Calculated properties

We ran r²SCAN on ScPd6Au5 in Immm and found that its bulk modulus is 163 GPa.
We ran r²SCAN on EuHP4O12 in P-1 and found that its bulk modulus is 33 GPa.
When Mg(NO3)2 in Pa-3 is calculated with r²SCAN, the bulk modulus is 42 GPa.
When Pr(HPO3)(H2PO2)·2H2O in P2_12_12_1 is calculated with r²SCAN+rVV10, the bulk modulus is 22 GPa.